{"formula": "tetragonal BeP2Si", "sg": "I-42d, #122", "xc": "HSE06", "magnetic moment [μB/atom]": 0.00}
{"formula": "triclinic Ni4O12Sb3Sc", "sg": "P1, #1", "xc": "r²SCAN+U+rVV10", "magnetic moment [μB/atom]": 0.00}
{"formula": "cubic strontium nitride Sr3N2", "sg": "Ia-3, #206", "xc": "r²SCAN+rVV10", "magnetic moment [μB/atom]": 0.00}
{"formula": "tetragonal LiMg3Pt4 intermetallic", "sg": "P4/mmm, #123", "xc": "r2SCAN", "magnetic moment [μB/atom]": 0.00}
{"formula": "cubic tantalum germanide TaGe", "sg": "P2_13, #198", "xc": "LDA", "magnetic moment [μB/atom]": 0.00}
{"formula": "RbAgHfTe3", "sg": "P21/m", "xc": "r2SCAN", "magnetic moment [μB/atom]": 0.00}
{"formula": "hexagonal barium silver phosphide BaAgP", "sg": "P6_3/mmc, #194", "xc": "HSE06", "magnetic moment [μB/atom]": 0.00}
{"formula": "cubic indium niobium oxide InNbO3", "sg": "Fd-3m, #227", "xc": "r2SCAN", "magnetic moment [μB/atom]": 0.00}